In₃AgAu₆ in #11
functional: MS0
mean density of states in a window of roughly ±0.4 eV centred on E_F: 0.294 states/eV per atom

In₂Ni₈P in #123, Se_P center, sublattice concentration 1/4
functional: HSE
substitution energy E_sub: 1.45 eV

LiGaSeS in I212121
functional: PET-MAD-S 1.6+D3(BJ) (machine-learned potential)
bulk modulus B_0: 44 GPa

ordered Cd₀.₅Zn₀.₅S₀.₅Se₀.₅(010) surface in #6, 18.1 Å thick film
functional: Stillinger-Weber (force field)
specific surface energy: 0.89 J m⁻²